Computed values

Compound, Symmetry, Functional, Result
Na2TlYF8, Pmmm, r²SCAN shifted to the HSE06 gap, refractive index along the a axis at 589 nm 1.56; b-axis refractive index at 589 nm 1.54; refractive index along the c axis at 589 nm 1.56
Mo3NaO16P3, P-1, r²SCAN+U shifted to the HSE06 gap, n(589 nm) at 33° from the a axis 1.91; RI at 589 nm (37° from the c axis) 1.95; refractive index for 589 nm light polarised at an angle of 36° to the b-axis 2.06